Simulation summary

* VO2F (P31): HSE06 calculated band gap E<sub>g</sub> 3.49 eV
* Mg<sub>2</sub>AuAs (Amm2): HSE06 calculated band gap E<sub>g</sub> 0.00 eV